Computed values

Compound  Case  Theory  Remark  Result
reduced-density amorphous InGaZnO4 (ρ = 5.53 g cm⁻³)  In atom (bonded to 5 O; 2.80 Å from the defect) at interstitial H (charge -1; as a hydroxyl; nearest metals In at 2.5 Å, Ga at 2.6 Å, In at 2.8 Å, In at 2.8 Å and Zn at 2.9 Å)  DFT (r2SCAN)  such values missed their lab check, which had only other elements; a learned potential made the glass; it may ionize in a larger cell; metals trap two of the electrons, and in HSE06 such forms are almost never as stable as charge +1  quadrupole coupling C_Q of ¹¹⁵In 163 MHz; field-gradient asymmetry η 0.81
one Cd atom on unsupported monolayer h-BN with a hole formed by removing one N and its three neighbours, its 6 rim atoms each bonded to one H  adsorption site, 74-atom periodic sheet  HSE06+rVV10 on r²SCAN+rVV10 geometries  -  highest filled level relative to the vacuum (on the atom's side) -6.08 eV; lowest empty level relative to the vacuum (on the atom's side) -1.49 eV